Relaxed structures from a DFT study of Ruddlesden-Popper Ca4Zr3O10; (001) film at +2% biaxial strain

They can include metastable forms, forms that only their symmetry keeps from distorting, and reference structures, such as a clean host or a free molecule. Many lattices were held, and may come from another functional. Learned potentials proposed many of the starting structures, and made any amorphous part.

A crystal, started in the Ruddlesden–Popper n = 3 structure (Ca4Zr3O10), loosely relaxed in PBEsol while clamped as a (001) film:
{"group": "P2_1/c", "cell": {"a": 13.974, "b": 5.792, "c": 5.792, "beta": 101.37}, "sites": [["Ca", "4e", 0.1421, 0.5089, 0.5227], ["Ca", "4e", 0.4148, 0.5176, 0.7468], ["O", "4e", 0.0322, 0.7036, 0.7183], ["O", "4e", 0.1433, 0.1092, 0.6098], ["O", "4e", 0.2574, 0.6998, 0.8182], ["O", "4e", 0.3192, 0.2025, 0.9473], ["O", "4e", 0.4302, 0.6024, 0.1586], ["Zr", "2c", 0, 0, 0.5], ["Zr", "4e", 0.289, 0.002, 0.6401]]}

A crystal, started in the Ruddlesden–Popper n = 3 structure (8 Ca, 20 O and 6 Zr atoms), loosely relaxed in PBEsol while clamped as a (001) film:
34
Lattice="4.0956 4.0956 0 4.0956 -4.0956 0 -2.0904 -2.1205 -13.6684" pbc="T T T"
Zr 2.078 -2.122 -13.657
Zr 6.071 -2.145 -13.664
O 0.016 -2.457 -13.252
O 1.681 -0.05 -13.249
Ca 3.91 -0.201 -11.75
O 2.685 -2.395 -11.701
O 5.899 -1.496 -11.705
Ca -0.154 -0.328 -11.749
O -0.002 -2.54 -10.152
O 1.628 -0.087 -10.16
Zr 2.086 -2.103 -9.71
Zr 2.069 1.987 -9.712
O 2.425 -4.176 -9.291
O 4.103 -1.745 -9.287
Ca 0.28 0.077 -7.99
Ca 4.28 0.208 -7.984
O 1.448 -1.885 -7.773
O 2.293 1.345 -7.78
O 3.485 -3.939 -5.933
O 4.336 -0.682 -5.924
Ca 2.358 -1.93 -5.715
Ca 6.307 -1.868 -5.728
O 2.057 0.286 -4.376
O 4.491 1.963 -4.393
Zr 0.02 -0.057 -4.003
Zr 4.202 -0.026 -3.991
O 3.735 -2.146 -3.584
O 6.161 -0.578 -3.599
Ca 1.893 1.761 -2.114
O 0.54 -0.315 -1.971
O 3.621 0.243 -1.991
Ca 2.289 -1.816 -1.822
O 4.505 -2.016 -0.4
O 6.19 0.517 -0.356

A crystal, started in the Ruddlesden–Popper n = 3 structure (Ca4Zr3O10), relaxed in PBEsol while clamped as a (001) film:
{"group": "Pc", "cell": {"a": 13.952, "b": 5.792, "c": 5.792, "beta": 101.57}, "sites": [["Ca", "2a", 0.1335, 0.2417, 0.0079], ["Ca", "2a", 0.4151, 0.261, 0.1523], ["Ca", "2a", 0.5811, 0.236, 0.7315], ["Ca", "2a", 0.8547, 0.244, 0.9615], ["O", "2a", 0.0306, 0.4505, 0.205], ["O", "2a", 0.1442, 0.1496, 0.599], ["O", "2a", 0.264, 0.4469, 0.942], ["O", "2a", 0.3236, 0.0388, 0.379], ["O", "2a", 0.4331, 0.3549, 0.7647], ["O", "2a", 0.5684, 0.1471, 0.3251], ["O", "2a", 0.6813, 0.4502, 0.0333], ["O", "2a", 0.7428, 0.0492, 0.6638], ["O", "2a", 0.8561, 0.3571, 0.3764], ["O", "2a", 0.9717, 0.0532, 0.7805], ["Zr", "2a", 0.2919, 0.254, 0.633], ["Zr", "2a", 0.7091, 0.2502, 0.342], ["Zr", "2a", 0.9995, 0.2526, 0.4876]]}

A crystal, started in the Ruddlesden–Popper n = 3 structure (Ca4Zr3O10), relaxed in r2SCAN+rVV10 while clamped as a (001) film:
{"group": "Pc", "cell": {"a": 13.988, "b": 5.803, "c": 5.803, "beta": 101.66}, "sites": [["Ca", "2a", 0.1343, 0.2425, 0.0121], ["Ca", "2a", 0.4154, 0.2608, 0.1518], ["Ca", "2a", 0.5812, 0.2367, 0.7313], ["Ca", "2a", 0.855, 0.2432, 0.9632], ["O", "2a", 0.0306, 0.4507, 0.2065], ["O", "2a", 0.1441, 0.1497, 0.5977], ["O", "2a", 0.2636, 0.4485, 0.9386], ["O", "2a", 0.323, 0.0397, 0.3764], ["O", "2a", 0.433, 0.3543, 0.7632], ["O", "2a", 0.5684, 0.1473, 0.3242], ["O", "2a", 0.6811, 0.4506, 0.034], ["O", "2a", 0.743, 0.0489, 0.6635], ["O", "2a", 0.8561, 0.3572, 0.3773], ["O", "2a", 0.9715, 0.0527, 0.7804], ["Zr", "2a", 0.2917, 0.2537, 0.632], ["Zr", "2a", 0.7092, 0.2503, 0.3427], ["Zr", "2a", 0.9994, 0.2527, 0.4897]]}

A crystal, started in the Ruddlesden–Popper n = 3 structure (Ca4Zr3O10), relaxed in LDA while clamped as a (001) film:
{"group": "Pc", "cell": {"a": 13.803, "b": 5.74, "c": 5.74, "beta": 101.61}, "sites": [["Ca", "2a", 0.1331, 0.2421, 0.0068], ["Ca", "2a", 0.4154, 0.26, 0.1513], ["Ca", "2a", 0.5805, 0.237, 0.7294], ["Ca", "2a", 0.8542, 0.243, 0.9635], ["O", "2a", 0.0317, 0.4505, 0.206], ["O", "2a", 0.1443, 0.1468, 0.6009], ["O", "2a", 0.2637, 0.4454, 0.942], ["O", "2a", 0.3251, 0.0385, 0.3786], ["O", "2a", 0.4337, 0.3581, 0.7666], ["O", "2a", 0.5679, 0.144, 0.3262], ["O", "2a", 0.6802, 0.4495, 0.031], ["O", "2a", 0.7438, 0.0496, 0.6636], ["O", "2a", 0.8559, 0.3608, 0.3737], ["O", "2a", 0.9708, 0.0543, 0.7818], ["Zr", "2a", 0.2922, 0.254, 0.633], ["Zr", "2a", 0.7089, 0.2503, 0.3417], ["Zr", "2a", 0.9993, 0.2527, 0.4883]]}
